Computed values

| Formula | Symmetry | System | Method | Computed band gap Eg [eV] |
|---|---|---|---|---|
| (001) YAgSe2 surface | P2_12_12_1, orthorhombic | 13.6 Å thin film | HSE06 | 2.17 |
| (11-20) ZrNb2MoN4 surface | P3m1, trigonal | 4.5 Å thin film | HSE06 | 0.00 |
| KRbCdCl2Br2 | Cmcm, orthorhombic | - | HSE06 | 4.06 |
| (11-20) BeZn2Te3 surface | P3m1, trigonal | 8.4 Å thin film | TASK | 3.15 |
| AcLaS4 | - | (010) film, about 8 Å thick (on the ordered crystal's own axes) | PBEsol | 1.44 |
| (100) Ag8Sn3 surface | C2/m, monoclinic | 4.5 Å thin film | TASK | 0.00 |
| SbSe2 | C2/m, monoclinic | - | HSE12 | 1.51 |
| (100) MgLaPdSi2 surface | I-4m2, tetragonal | 8.3 Å thin film | HSE06 | 0.00 |
| (010) ordered W0.5Mo0.5Ge0.5Si1.5 surface | Cmcm, orthorhombic | 11.9 Å thin film | r2SCAN+D3(BJ)+SOC | 0.00 |
| (100) Fr2HgF2Cl2 surface | I4/mmm, tetragonal | 9.9 Å thin film | HSE06 | 3.96 |
| (10-11) MgZn2N2 surface | P-3m1, trigonal | 12.8 Å thin film | optPBE-vdW | 0.30 |
| Hf2PtSe3Te3 | Cm, monoclinic | two-dimensional (2D) nanosheet, 2-layer stack | rVV10 | 0.36 |